According to BEEF-vdW, GaPd$_2$Sr in R-3m, rhombohedral has a mean atomic volume of 22.9 Å³ per atom.
At the r2SCAN meta-GGA level, ordered Ge$_{0.875}$Si$_{0.125}$ in Cm, monoclinic shows a mean atomic volume of 22.4 Å³ per atom.